First-principles data

DFT-HSE06 predicts that ScSi(010)/Si(001), F interstitial at the interface (1.69×10¹⁴ cm⁻²) (remark: the Fermi level reaches a band edge; an idealized interface; the same calculation in r2SCAN failed its lab check) has a Schottky barrier height for electrons, φBn of 0.00 eV and a SBH for holes of 1.15 eV.
r²SCAN+rVV10 with HSE06 band edges gives a film of W(110) on rutile-type MgF₂(110) an n-type Schottky barrier height of 2.94 eV.
r²SCAN with HSE06 band edges predicts that amorphous HfSiO₄ with a crystalline IrV overlayer, with 7 interfacial O atoms per nm² (remark: a learned potential made the glass; doubtful) has a p-type Schottky barrier height of 3.228 eV.
r²SCAN+rVV10 predicts that a film of Ba(110) on orthorhombic perovskite-type SrHfO₃(001) has a metal–substrate distance of 1.79 Å.
r²SCAN+rVV10 predicts that F-43m CuBr(110) on I-42d ZnSiAs2(110) has an interface separation work (W_sep) of 0.88 J m⁻², a d_min across the interface of 2.28 Å and an interface dipole of 0.00 eV.
r²SCAN+rVV10 with HSE06 band edges predicts that Nb₂O₅(100) [C2/c] on a CaPdF₆(011̄2) [R3̄] substrate has a VBO (Nb₂O₅ − CaPdF₆) of 1.63 eV and a CBO (Nb₂O₅ − CaPdF₆) of 1.30 eV.
DFT-r2SCAN predicts that interfacial Sb occupying an Ge-or-Si site in the NiSi₀.₅Ge₀.₅(101̄)/Si₀.₅Ge₀.₅(111) contact (1.88×10¹⁴ cm⁻²) (remark: a nearly equal site gives another shift; an idealized interface; this method failed its lab check) has an E_seg (relative to bulk Si₀.₅Ge₀.₅) of -0.94 eV, an E_seg (relative to bulk NiSi₀.₅Ge₀.₅) of -0.53 eV, an energy of partitioning from Si₀.₅Ge₀.₅ into NiSi₀.₅Ge₀.₅ of -0.40 eV and a change in electron barrier height upon doping of -0.05 eV.
r²SCAN+rVV10 gives PtSi(100) [Pnma] on a NdCd(110) [Pm3̄m] substrate an interface separation energy of 2.82 J m⁻², a minimum atom–atom distance between film and substrate of 2.59 Å and a contact potential difference Φ(PtSi) − Φ(NdCd) of 1.52 eV.
r²SCAN+rVV10 gives CuAl(001) [C2/m] on a Ga₂O₃(100) [C2/m] substrate (remark: this method failed a lab check: work of separation) an interface separation energy of 1.31 J m⁻².
DFT-r2SCAN predicts that Si(110)/TiSi(010) heterointerface with N atoms occupying Si sites (1.59×10¹⁴ cm⁻²) (remark: another sort of site lies lower; a nearly equal site gives another shift; the contact is strongly strained; an idealized interface; this method failed its lab check) has an E(interstitial in Si interior) − E(main interface site) of 1.93 eV, a substitutional impurity energy in the bulk of the silicon, referenced to the principal interfacial site of 2.19 eV, a relative energy when substituting for Si in the 5th Si atomic layer (main interface site = 0) of 2.10 eV, an E_rel (substitutional, Si atomic layer 3, main interface site = 0) of 1.81 eV, a substitutional impurity energy in the first atomic plane of silicon, referenced to the principal interfacial site of 0.00 eV and an interstitial site energy at the interface, referenced to the main interface site of -0.57 eV.
r²SCAN with HSE06 band edges gives a film of Ti₃Pt₅ on diamond(110) (remark: this method failed its lab check) an n-type Schottky barrier height of 4.21 eV and a p-type Schottky barrier height of 1.09 eV.
r²SCAN+rVV10 predicts that CdCN₂(011̄2) [R3̄m] on an InGaAs₂(100) [P4̄m2] [zincblende (110)] substrate has an interface separation energy of 0.51 J m⁻², a minimum atom–atom distance between film and substrate of 2.34 Å and an interface dipole of -0.17 eV.
DFT-r2SCAN predicts that a film of C₄₉-TiSi₂ on GaP(001) has an interface energy of 0.27 J m⁻².
r²SCAN+rVV10 predicts that Al₂O₃(011̄2) [R3̄c] on a NbN(100) [Fm3̄m] substrate (remark: this method missed its lab check) has a film electronic permittivity (out-of-plane) of 3.11.
r²SCAN+rVV10 with HSE06 band edges predicts that Rb₂HgO₂(001) [I4/mmm] on a La₂O₃(0001) [P3̄m1] substrate has a VBO (Rb₂HgO₂ − La₂O₃) of 2.27 eV and a CBO (Rb₂HgO₂ − La₂O₃) of 0.39 eV.
r²SCAN+rVV10 gives TaN(100) [Fm3̄m] on an AlSb(100) [F4̄3m] substrate a minimum atom–atom distance between film and substrate of 2.01 Å and an interface dipole of -1.74 eV.
r²SCAN+rVV10 with HSE06 band edges gives P21/m MoTe2(001) on C2/m HgCdO2(100) (remark: this method failed a lab check: a barrier's change between two metals on one substrate) an n-type Schottky barrier height of 0.28 eV and a p-type Schottky barrier height of 1.58 eV.
DFT-r2SCAN predicts that V3Ge on CdS(0001) has an interface energy of 0.27 J m⁻².
DFT-r2SCAN predicts that a film of YIr₂ on AlGaN₂(0001) has an interface energy of 1.05 J m⁻².
r²SCAN+rVV10 with HSE06 band edges gives a film of Sn(100) on TiO₂(001) (anatase type) an n-type Schottky barrier height of 0.03 eV.
r²SCAN+rVV10 with HSE06 band edges predicts that PdAs₂(100) [Pa3̄] deposited on SnO(001) [P4/nmm] (remark: this method failed a lab check: a barrier's change between two metals on one substrate) has an n-type Schottky barrier height of -0.16 eV and a p-type Schottky barrier height of 0.41 eV.
r²SCAN with HSE06 band edges predicts that Ca5Ag3 on SiGe(001) (remark: this method failed its lab check) has an n-type Schottky barrier height of 0.30 eV and a p-type Schottky barrier height of 0.74 eV.
DFT-r2SCAN predicts that crystalline PtRu on amorphous HfO2 with 4.5 O/nm² between them (remark: a learned potential made the glass) has a vacuum work function of the electrode cleaved from the insulator of 6.000 eV and an unrelaxed work of separation of 1.559 J m⁻².
r²SCAN+rVV10 predicts that a film of Pb(001) on ζ-Fe2N-type V₂C(110) has a work of interfacial separation per unit area of 2.13 J m⁻², a work of adhesion (lesser of the work of separation and twice the metal surface energy) of 0.93 J m⁻², a contact angle of 0 deg and a metal–substrate distance of 1.76 Å.
r²SCAN with hybrid band edges predicts that an amorphous Ti₀.₈Pr₀.₂O₁.₉ gate dielectric on GaN (remark: a learned potential made the glass; this method failed a lab check: barrier for electrons; 4f levels left out) has a CBO (Ti₀.₈Pr₀.₂O₁.₉ − GaN) of 0.728 eV.
r²SCAN+rVV10 with HSE06 band edges gives monolayer HfS2 on Ta2Se (remark: this method failed a lab check: a barrier's change between two contacts, against spectra) an n-type Schottky barrier height of 0.229 eV and a p-type Schottky barrier height of 1.824 eV.
r²SCAN+rVV10 predicts that P63/mmc Tc(0001) on P-3m1 MgCl2(0001) has a minimum atom–atom distance between film and substrate of 3.28 Å and an interface dipole of 1.10 eV.
r²SCAN+rVV10 gives LaNi₂(110) [Fd3̄m] on a TiAlN₂(001) [P4/mmm] [rock salt (100)] substrate an interface separation energy of 2.32 J m⁻², a minimum atom–atom distance between film and substrate of 1.91 Å and a contact potential difference Φ(LaNi₂) − Φ(TiAlN₂) of 0.63 eV.
r²SCAN+rVV10 predicts that LiPd(0001) [P6̄m2] on a Ti₆Ge₅(110) [Ibam] substrate has an interface separation energy of 3.21 J m⁻², a minimum atom–atom distance between film and substrate of 2.38 Å and a contact potential difference Φ(LiPd) − Φ(Ti₆Ge₅) of 0.44 eV.
r²SCAN+rVV10 predicts that Ti₂Se(100) [Pnnm] on a TiSi₂(010) [Cmcm] substrate has an interface separation energy of 3.63 J m⁻², a minimum atom–atom distance between film and substrate of 2.51 Å and a contact potential difference Φ(Ti₂Se) − Φ(TiSi₂) of -0.42 eV.
r²SCAN+rVV10 gives P63/mmc TaS2(0001) on P63/mmc Zn(0001) an interface separation energy of 0.84 J m⁻², a minimum atom–atom distance between film and substrate of 2.45 Å and a contact potential difference Φ(TaS₂) − Φ(Zn) of 1.88 eV.
r²SCAN+rVV10 gives BaNbO₃(100) [Pm3̄m] on a Ti₂AlC(0001) [P6₃/mmc] substrate an interface separation energy of 2.73 J m⁻², a minimum atom–atom distance between film and substrate of 2.08 Å and a contact potential difference Φ(BaNbO₃) − Φ(Ti₂AlC) of -2.30 eV.